Calculated properties

reaction Rh(cod)(Cp)* → Rh(cod)* + (Cp)* on Rh(111) precovered with 5.1 O per nm², 1.57 nm² cell, cod: 1,5-cyclooctadiene by harmonic transition-state theory on optB88-vdW//rev-vdW-DF2 (remark: the same calculation in rev-vdW-DF2 missed its lab check on clean surfaces' barriers; the saddle is mainly another motion than the bond's breaking; may be too fast, as any rise to the separated fragments isn't counted) => log10 k_fwd (s⁻¹) at 200 °C 7.4, log10 k_fwd (s⁻¹) at 300 °C 8.3, log10 k_fwd (s⁻¹) at 400 °C 8.8
the reaction MoO2Br2* + Zn* → MoO2Br* + ZnBr* on Mo(110) precovered with 14.3 Zn per nm², 1.12 nm² cell by harmonic transition-state theory on r2SCAN+rVV10//rev-vdW-DF2 (remark: the same calculation in rev-vdW-DF2 missed its lab check on clean surfaces' barriers; the barrier may be too low, as DFT didn't follow the whole path; DFT didn't follow the whole path; may be too fast, as any rise to the separated fragments isn't counted) => log₁₀(k1/s⁻¹), forward step, per site with θ = 1 for each adsorbed reactant, T = 200 °C 8.1, log₁₀(k1/s⁻¹), forward step, per site with θ = 1 for each adsorbed reactant, T = 300 °C 9.0, log₁₀(k1/s⁻¹), forward step, per site with θ = 1 for each adsorbed reactant, T = 400 °C 9.6